First-principles data

With rev-vdW-DF2, we obtain for Co(CO)3(NO) adsorbate on the clean (111) surface of rhodium (coverage 1.01 per nm², intact) (remark: at best metastable, as a reacted form is lower in r2SCAN+rVV10) a shortest bond from adsorbate C to surface Rh of 1.91 Å.